Computed values

skutterudite Ru4PrP12, Ru-99 Mossbauer data by DFT-r2SCAN -> Ru isomer shift relative to Ru metal -0.21 mm/s, eQV_zz(Ru) 0.59 mm/s, Ru-site V_zz 7.58 ×10²¹ V/m², ruthenium electric field gradient (EFG) asymmetry parameter 0.00
Ba2RuO6H (Cm), Ru-99 Mossbauer data by DFT-r2SCAN -> Ru isomer shift relative to Ru metal 0.62 mm/s, eQV_zz(Ru) -0.87 mm/s, Ru-site V_zz -11.2 ×10²¹ V/m², ruthenium electric field gradient (EFG) asymmetry parameter 0.76
Ni3RuB2 (C2/m), 99Ru Mössbauer spectrum by DFT-r2SCAN -> Ru isomer shift relative to Ru metal -0.33 mm/s, eQV_zz(Ru) -0.16 mm/s, Ru-site V_zz -2.05 ×10²¹ V/m², ruthenium electric field gradient (EFG) asymmetry parameter 0.73
Sc3RuIn3Ge2 (scandium ruthenium indium germanide) (P-62m), Ru-99 Mossbauer data by DFT-r2SCAN -> Ru isomer shift relative to Ru metal -0.42 mm/s, eQV_zz(Ru) 0.32 mm/s, Ru-site V_zz 4.11 ×10²¹ V/m², ruthenium electric field gradient (EFG) asymmetry parameter 0.00
Pb3RuO7 (Cmmm), 99Ru Mössbauer spectrum by DFT-r2SCAN -> Ru isomer shift relative to Ru metal -0.03 mm/s, eQV_zz(Ru) -0.46 mm/s, Ru-site V_zz -5.98 ×10²¹ V/m², ruthenium electric field gradient (EFG) asymmetry parameter 0.14
Ca2RuGaN (P4/mmm), 99Ru Mössbauer spectrum by DFT-r2SCAN -> Ru isomer shift relative to Ru metal -0.10 mm/s, eQV_zz(Ru) -1.28 mm/s, Ru-site V_zz -16.5 ×10²¹ V/m², ruthenium electric field gradient (EFG) asymmetry parameter 0.00
Sc2RuAg intermetallic (P4/mmm), Ru-99 Mossbauer data by DFT-r2SCAN -> Ru isomer shift relative to Ru metal -0.01 mm/s, eQV_zz(Ru) 0.54 mm/s, Ru-site V_zz 7.02 ×10²¹ V/m², ruthenium electric field gradient (EFG) asymmetry parameter 0.00
GdRu2SiC (Cmcm), 99Ru Mössbauer spectrum by DFT-r2SCAN -> Ru isomer shift relative to Ru metal -0.12 mm/s, eQV_zz(Ru) -0.63 mm/s, Ru-site V_zz -8.12 ×10²¹ V/m², ruthenium electric field gradient (EFG) asymmetry parameter 0.48